CsRb3K2Bi2 in P3m1, neutral Cs-on-K antisite (next to 3 Bi, 3 Cs and 3 Rb), 32-atom cell, from the pure elements by DFT (PBEsol) -> formation energy 0.2 eV